Computed values

* SrZn5 [#191]: PET-OMat-S (machine-learned potential) (remark: without LO-TO splitting) highest phonon wavenumber at q = 0 (without LO–TO splitting) 192 cm^-1
* Mg2TaN3 [#36]: r2SCAN meta-GGA (remark: without LO-TO splitting) highest phonon wavenumber at q = 0 (without LO–TO splitting) 861 cm^-1
* Y3IrAg2 [#164]: HSE06 hybrid DFT (remark: without LO-TO splitting) highest phonon wavenumber at q = 0 (without LO–TO splitting) 170 cm^-1
* Ti3Cu [#223]: HISS+SOC (remark: without LO-TO splitting) highest phonon wavenumber at q = 0 (without LO–TO splitting) 302 cm^-1